DFT results

pristine ($\bar{1}$11) facet of m-ZrO$_{2}$, surface Zr atom (bonded to 6 O, and to Cl of the adsorbate; 0.9 Å below the adsorbate-free surface's top heavy atom; one of 2 alike) beside intact adsorbed SiCl4, coverage 0.75 per nm² by PBEsol ΔSCF on r2SCAN+rVV10 geometries (remark: its lab check passed, but had no case like this; its calibration, in a metal, may not carry over; at best metastable, as a reacted form is lower; less sure for a transition metal in a compound) => E$_{B}$(Zr 3d5/2) (adsorbate-free surface E$_{vac}$ = 0, calibrated to one experimental line) 186.49 eV